First-principles data

Q: What does DFT (r2SCAN) give for orthorhombic TaCoSi [Pnma, No. 62]?
A: The B0 is 253 GPa.

Q: What does r2SCAN+rVV10 give for monoclinic BiSb3Se6 [P21/m, No. 11]?
A: The B0 is 28 GPa.

Task: estimate the DFT (r2SCAN) result for monoclinic ordered Hf1.5Zr0.5N [C2/m, No. 12].
Answer: B0 179 GPa

Q: What does DFT (r2SCAN) give for trigonal TiTa6Nb2 [P-3m1, No. 164]?
A: The B0 is 185 GPa.

Q: What does DFT (r2SCAN) give for monoclinic Zr2PtSi2 [C2/m, No. 12]?
A: The B0 is 170 GPa.

Task: estimate the DFT (r2SCAN) result for rhombohedral Al2Ti5N3 [R-3m, No. 166].
Answer: B0 182 GPa

Q: What does DFT (r2SCAN) give for triclinic Ca2Nb2O7 [P-1, No. 2]?
A: The B0 is 85 GPa.

Q: What does DFT (r2SCAN) give for orthorhombic SrSb3O7 [Pnma, No. 62]?
A: The B0 is 43 GPa.

Task: estimate the DFT (r2SCAN) result for Co5Ga6 [Immm].
Answer: B0 153 GPa

Task: estimate the DFT (r2SCAN) result for hexagonal Hf6NiAl2 [P-62m, No. 189].
Answer: B0 126 GPa

Task: estimate the DFT (r2SCAN) result for orthorhombic La2GdO3 [Immm, No. 71].
Answer: B0 139 GPa

Q: What does DFT (r2SCAN) give for monoclinic Ba3Zn2P4 [C2/m, No. 12]?
A: The B0 is 49 GPa.

Q: What does DFT (r2SCAN) give for ZrNb3C4 [R-3m]?
A: The B0 is 291 GPa.

Task: estimate the r2SCAN+rVV10 result for tetragonal ordered GaSb0.125As0.875 [P-42m, No. 111].
Answer: B0 72 GPa

Task: estimate the r2SCAN+rVV10 result for monoclinic B4C [Cm, No. 8].
Answer: B0 248 GPa
Measurements on B4C (R-3m) find a bulk modulus of 255 GPa.

Task: estimate the DFT (r2SCAN) result for trigonal Fe3AlSi2 [P-3m1, No. 164].
Answer: B0 252 GPa